Simulation summary

We ran PBEsol ΔSCF on r²SCAN+rVV10 geometries on an O atom (in O4Ru; bonded to Ru) of reacted RuO4 (split into O3Ru (on Mo) and O (on Mo)) on Mo(110), with half a layer of O in threefold hollows (2×1) (coverage 0.89 per nm²) (remark: its lab check passed, but had no case like this; other products may be lower) and found that its O 1s core-electron binding energy (CEBE) from E_F on a scale anchored to one measured line is 529.65 eV.